At the detailed balance with unit sticking on RPBE//rev-vdW-DF2 level, CH3CCH adsorbed on Al-terminated γ-TiAl(110) (remark: the same calculation in rev-vdW-DF2 missed its lab check on binding energies) shows a log10 k_des (s⁻¹) at 200 °C of 1.9, a log10 k_des (s⁻¹) at 300 °C of 4.6 and a log10 k_des (s⁻¹) at 400 °C of 6.5.

According to detailed balance with unit sticking on optB88-vdW//rev-vdW-DF2, Al(N(CH3)2)2Cp adsorbed on Al-terminated RuAl(100) (remark: the same calculation in rev-vdW-DF2 missed its lab check on binding energies) has a log10 k_des (s⁻¹) at 200 °C of -12.1, a log10 k_des (s⁻¹) at 300 °C of -6.2 and a log10 k_des (s⁻¹) at 400 °C of -2.1.

At the detailed balance with unit sticking on r²SCAN+rVV10//rev-vdW-DF2 level, Ni(iPr-dad)2 adsorbed on Ni-terminated δ-Ni2Si(100) (axes b < a < c) (iPr-dad: 1,4-diisopropyl-1,4-diazabutadiene) (remark: the same calculation in rev-vdW-DF2 missed its lab check on binding energies; may include the slab's own magnetism) shows a log10 k_des (s⁻¹) at 200 °C of -10.8, a log10 k_des (s⁻¹) at 300 °C of -5.4 and a log10 k_des (s⁻¹) at 400 °C of -1.6.

At the detailed balance with unit sticking on rev-vdW-DF2 level, Al(C₂H₅)₂(CH₃) on the Al-terminated (110) surface of Al₃Ta (remark: this method missed its lab check on binding energies) shows a log10 k_des (s⁻¹) at 200 °C of 6.1, a log10 k_des (s⁻¹) at 300 °C of 8.4 and a log10 k_des (s⁻¹) at 400 °C of 10.0.

According to detailed balance with unit sticking on optB88-vdW//rev-vdW-DF2, RuF₄(ads) on Ru(0001) (remark: the same calculation in rev-vdW-DF2 missed its lab check on binding energies; some starts fell apart, so it may be short-lived) has a log10 k_des (s⁻¹) at 200 °C of -25.6, a log10 k_des (s⁻¹) at 300 °C of -18.0 and a log10 k_des (s⁻¹) at 400 °C of -12.7.

At the detailed balance with unit sticking on rev-vdW-DF2 level, N(CH3)3 adsorbed on Al-terminated Al3Ti(110) (remark: this method missed its lab check on binding energies) shows a log10 k_des (s⁻¹) at 200 °C of 6.6, a log10 k_des (s⁻¹) at 300 °C of 8.3 and a log10 k_des (s⁻¹) at 400 °C of 9.4.

At the detailed balance with unit sticking on RPBE//rev-vdW-DF2 level, TiCl₄ bound to the Si-terminated (210) face of TiSi (unit cell with b < c < a) (remark: the same calculation in rev-vdW-DF2 missed its lab check on binding energies) shows a log10 k_des (s⁻¹) at 200 °C of 9.8, a log10 k_des (s⁻¹) at 300 °C of 11.0 and a log10 k_des (s⁻¹) at 400 °C of 11.9.

At the detailed balance with unit sticking on r²SCAN+rVV10//rev-vdW-DF2 level, the C(CH₂CH₃)CH₂CH₂CH₂CH ring adsorbed on Mo(110) (remark: the same calculation in rev-vdW-DF2 missed its lab check on binding energies) shows a log10 k_des (s⁻¹) at 200 °C of -2.9, a log10 k_des (s⁻¹) at 300 °C of 0.8 and a log10 k_des (s⁻¹) at 400 °C of 3.4.

According to detailed balance with unit sticking on r²SCAN+rVV10//rev-vdW-DF2, SiF₃I on the Si-terminated (110) surface of Mo₃Si (remark: the same calculation in rev-vdW-DF2 missed its lab check on binding energies) has a log10 k_des (s⁻¹) at 200 °C of 11.1, a log10 k_des (s⁻¹) at 300 °C of 11.9 and a log10 k_des (s⁻¹) at 400 °C of 12.4.

At the detailed balance with unit sticking on rev-vdW-DF2 level, WOF₂ adspecies on the Si termination of tetragonal WSi₂(112) (remark: this method missed its lab check on binding energies; some starts fell apart, so it may be short-lived) shows a log10 k_des (s⁻¹) at 200 °C of -18.0, a log10 k_des (s⁻¹) at 300 °C of -11.7 and a log10 k_des (s⁻¹) at 400 °C of -7.3.

According to detailed balance with unit sticking on RPBE//rev-vdW-DF2, PtCl2 adsorbed on Si-terminated PtSi(011) (axes b < a < c) (remark: the same calculation in rev-vdW-DF2 missed its lab check on binding energies) has a log10 k_des (s⁻¹) at 200 °C of -21.0, a log10 k_des (s⁻¹) at 300 °C of -14.5 and a log10 k_des (s⁻¹) at 400 °C of -10.0.

At the detailed balance with unit sticking on rev-vdW-DF2 level, SiCl2I2 adsorbed on Si/Ti-terminated C54-TiSi2(131) (axes a < b < c) (remark: this method missed its lab check on binding energies; an adsorbate has partly split; some starts fell apart, so it may be short-lived) shows a log10 k_des (s⁻¹) at 200 °C of -10.9, a log10 k_des (s⁻¹) at 300 °C of -6.1 and a log10 k_des (s⁻¹) at 400 °C of -2.8.